First-principles data

Compound & Space group & Case & Functional & Remark & Result \\
\hline
unsupported ultrathin film of alpha-phase Al$_2$O$_3$ (corundum, R$\bar{3}$c) consisting of 4 cation layers parallel to (0001) & - & indexed on a 4.8 × 4.8 × 13.0 Å cell, bare & HSE06 on r2SCAN+rVV10 geometries & not checked against measurements; the k-mesh can miss a band edge & electron affinity from the bulk CBM, averaged over both surfaces -0.83 eV \\
gaseous PFBr & - & name: bromofluorophosphorus & binary-encounter-Bethe (BEB) theory on Hartree-Fock orbitals with an ωB97M-V threshold & not checked against measurements & electron collisional ionisation rate coefficient in a Maxwellian plasma with kT_e = 2 eV 2.7e-16 m³/s; electron collisional ionisation rate coefficient in a Maxwellian plasma with kT_e = 3 eV 2e-15 m³/s; electron collisional ionisation rate coefficient in a Maxwellian plasma with kT_e = 5 eV 1.2e-14 m³/s; electron collisional ionisation rate coefficient in a Maxwellian plasma with kT_e = 10 eV 5.7e-14 m³/s \\
Si-alloyed polar Pca2₁ Hf$_{0.5}$Zr$_{0.5}$O$_2$ with Si on 6.25% of cation sites & - & stress-free, one quasi-random Hf15Zr15Si2O64 cell, single domain, axis 1 the long one and 3 along the polarization as counted from fluorite & PBEsol & not checked against measurements & stiffness tensor element c$_{44}$ 74 GPa; stiffness tensor element c$_{55}$ 28 GPa; stiffness tensor element c$_{66}$ 91 GPa \\
shorted SrRuO$_3$(001)/BaTiO$_3$(001)/SrRuO$_3$(001) MFM stack (tetragonal P4mm ferroelectric, RuO$_2$ electrode termination) & - & 17 cation planes thick, ending in BaO, at -1% biaxial strain, cubic perovskite SrRuO3 strained to fit the film, abrupt single-domain model & PBEsol with a finer k-mesh on r2SCAN+rVV10 geometries & the same calculation in r2SCAN+rVV10 missed its lab check; sensitive to spin; a band edge is near the Fermi level in r2SCAN+rVV10, so carriers may spill into the film; includes any change in the interface's bonding & change in electron Schottky barrier height on polarization reversal (P away from minus toward the electrode) 0.87 eV \\
bare Si(100) p(2×2) surface with tilted dimers & - & F atom (bonded to Si of the surface; one of 3 alike) of reacted SF6 (split into F3S (on Si) and 3 × F (on Si)), coverage 0.85 per nm² & PBEsol ΔSCF on r2SCAN+rVV10 geometries & not checked against measurements; other products may be lower & chemical shift ΔE$_b$ of the fluorine 1s binding energy relative to fluorine bonded to sulfur in SF$_6$ vapour -4.38 eV \\
freestanding (011)-oriented Hf$_{0.5}$Zr$_{0.5}$O$_2$ thin film 8 cation layers thick, cut from the ferroelectric orthorhombic Pca2_1 phase & - & polar axis c, Hf and Zr in alternate planes, with 3 × (O replaced by NH) on each face per 37 Å² cell & one-shot HSE06 on r2SCAN+rVV10 orbitals and geometries & this method missed its lab check; it may have no barrier to the lower form; sensitive to the arrangement of H; only metastable; the k-mesh can miss a band edge & depth of the bulk valence band maximum below the vacuum level of the positive polar face 5.74 eV; depth of the bulk valence band maximum below the vacuum level of the negative polar face 6.49 eV \\
non-crystalline InGaZnO$_4$ formed by cooling at 3 kelvin per picosecond & - & hydroxyl's O at interstitial H (charge -1; with two electrons trapped on metals) & LAK ΔSCF on r2SCAN geometries & a learned potential made the glass; without the cell's charged background, about 0.2 eV higher per unit of positive charge; some sites may ionize in a larger cell; some sites aren't minima in HSE06; most sites include a lasting rearrangement of the glass; most sites are probably less stable than at charge +1 & O 1s XPS binding-energy shift from the element's mean in the defect-free film (28-site average) 1.15 eV; ΔBE(O 1s) relative to the O mean in the defect-free film (min of 28 sites) 0.09 eV; O 1s core-level shift (CLS) from the mean O 1s BE of the defect-free film, maximum across 28 sites 2.28 eV; ΔBE(O 1s) vs. the defect-free film's O mean, avg. of the 3 sites bonded to 1 Ga + 1 Zn 1.31 eV; ΔBE(O 1s) vs. the defect-free film's O mean, avg. of the 3 sites bonded to 2 In + 1 Zn 1.47 eV; ΔBE(O 1s) vs. the defect-free film's O mean, avg. of the 4 sites bonded to 1 In + 1 Ga 1.04 eV \\
reaction Ru(cymene)(tmm)(g) + 2 CH3OH(g) → Ru(s) + 7 C2H4(g) + 2 CO(g) & - & cymene: p-cymene, tmm: trimethylenemethane & CCSD(T) with measured sublimation enthalpies & - & enthalpy of reaction at 298 K 4.01 eV \\
(101)-oriented α-cristobalite SiO$_2$ with surface concentrations of 2.4 × 10¹⁴ OSi(CH3)3/cm² and 2.4 × 10¹⁴ OH/cm² & - & F atom (bonded to C of the surface; accepting an H bond from O) of reacted F2 (split into F (on Si) and CH3F (with CH3 from the slab, with no bond to the surface)), coverage 0.61 per nm² & HSE06 ΔSCF on r2SCAN+rVV10 geometries & not checked against measurements; one of several forms of this termination; other products may be lower & BE(F 1s) − BE(F 1s, F bonded to F in F$_2$ gas) -5.13 eV \\
T-phase (P42/nmc) HfO$_2$ (101) film with 6 layers of metal ions and vacuum on both sides & - & indexed on a 3.6 × 3.6 × 5.2 Å cell, bare, doped with 2 N for O and 1 O vacancy per 45 Å² cell, dopants in the second cation layer & one-shot HSE06 on r2SCAN+rVV10 orbitals and geometries & the same calculation in r2SCAN+rVV10 missed its lab check; the doped film is only metastable; the doped film is only metastable with the dopants in the middle & segregation energy relative to the middle of the film (negative if favorable) -0.574 eV per N \\
bare Pt(111) & - & MoO2Cl2 adsorbed on a full inhibitor layer of aniline (bound by aniline → aniline*; 1.8 per nm²), 1.67 nm² cell & rev-vdW-DF2//r2SCAN+rVV10 & not checked against measurements & molecular ΔE$_{ads}$ (negative for binding) -1.10 eV \\
bulk ScF3 & Pm-3m & etch reaction ScF3(s) + 2 pyridine(g) → ScF3(py)2(g) (py = pyridine) & RPBE//r2SCAN+rVV10 & only r2SCAN+rVV10 has a lab check's verdict & net reaction energy per atom removed 0.61 eV \\
Ag & Fm-3m & Zn on Ag's site at the intrinsic stacking fault on (111) & r2SCAN (VASP) & this method missed its lab check; no larger than its uncertainty & Δγ per 1% of sites (dilute random solution estimate) -0.2 mJ/m² \\
beta-Si3N4 & P63/m & interstitial H next to interstitial O, net spin 1 μB at charge -2 and 0 μB at charge -3, in a metastable form at charge -2 & HISS & one charge is never the lowest (negative U); the pair isn't bound at some charges; this method missed its lab check & (−2/−3) thermodynamic transition level above the valence band edge 3.16 eV; (−2/−3) thermodynamic transition level below the conduction band edge 3.47 eV \\
gas-phase reaction [GaMe2(OiPr)]2 → 2 GaMe2(OiPr) & - & - & a collision-limit estimate on CCSD(T)//PBE0-D3(BJ) & not checked against measurements & upper bound on log10(k∞/s⁻¹) at 200 °C -0.7; upper bound on log10(k∞/s⁻¹) at 300 °C 3.0; upper bound on log10(k∞/s⁻¹) at 400 °C 5.6 \\
4H-CSi & - & carbon self-interstitial, 4H polytype, charge 0, spin 1, about Cs symmetry, nucleus: C with 1 C at 1.36 Å and 2 Si at 1.78 Å, part of the defect and with the most spin & DD-PBE0 on HSE06 geometries & - & isotropic ¹³C hyperfine coupling constant 15.3 MHz; ¹³C anisotropic hyperfine parameter b (A∥ = a + 2b) 25.5 MHz; site spin magnetisation (Voronoi-cell integration) 0.649 electrons \\
Cl⁺ elimination from GaClBr⁺ in vacuum to yield GaBr & - & - & ωB97M-V//ωB97X-D3(BJ) & not checked against measurements & dissociation energy at 0 K 7.05 eV \\
wurtzite Al$_{0.67}$Sc$_{0.33}$N with titanium substituted on 6.25% of cation sites and a compensating cation-vacancy concentration of 2.08% of cation sites & - & stress-free, one quasi-random Al28Sc16Ti3N48 cell, single domain & r2SCAN+rVV10 & - & e33^clamped-ion -0.36 C m⁻²; internal-strain term of e33 3.40 C m⁻²; clamped-ion C33 344 GPa \\
unsupported 6-cation-layer ZrO$_2$ (100) slab cleaved from the monoclinic P21/c phase & - & with 2 HF taken up on each face per 28 Å² cell & one-shot HSE06 on r2SCAN+rVV10 orbitals and geometries & not checked against measurements; sensitive to the arrangement of H & IE shift vs. bare film (from bulk E$_v$, avg. of both faces) 0.15 eV \\
CH$_2$F$_2$ adsorbed on the clean Si-Co-Si-terminated CoSi$_2$(111) surface & - & coverage 0.91 per nm², intact & rev-vdW-DF2 & not checked against measurements & binding energy to the surface (negative if bound) -0.18 eV \\
gaseous In(NH3)⁻ & - & triplet, in loosely held pieces, anion of: ammineindium & ωB97X-D3(BJ) & - & E$_{ZPE}$ 0.971 eV; lowest harmonic vibrational frequency 95 cm-1; harmonic wavenumber of the highest-frequency mode 3598 cm-1 \\
dissociation of star-shaped C4* into CCC* and C* on Mo(321) & - & star-C4: three bare carbon atoms around a fourth & optB88-vdW//rev-vdW-DF2 & not checked against measurements & reaction energy E$_{rxn}$, non-interacting separate adsorbates -1.23 eV \\
MoC & P-6m2 & neutral Mo vacancy, removed Mo referred to the pure element & r2SCAN+rVV10 on rescaled r2SCAN geometries & not checked against measurements & formation energy E$_f$ 6.14 eV \\
adlayer of TiCp on Si-terminated C49-TiSi2(021) (axes a < c < b) & - & 1.36 nm² cell & rev-vdW-DF2 & not checked against measurements & average formation energy per adsorbate at a coverage of 0.7 nm⁻², relative to bulk Ti and gas-phase CH$_4$ and H$_2$ 2.84 eV; average formation energy per adsorbate at a coverage of 1.5 nm⁻², relative to bulk Ti and gas-phase CH$_4$ and H$_2$ 2.87 eV; average formation energy per adsorbate at a coverage of 2.2 nm⁻², relative to bulk Ti and gas-phase CH$_4$ and H$_2$ 3.05 eV; average formation energy per adsorbate at a coverage of 2.9 nm⁻², relative to bulk Ti and gas-phase CH$_4$ and H$_2$ 3.28 eV \\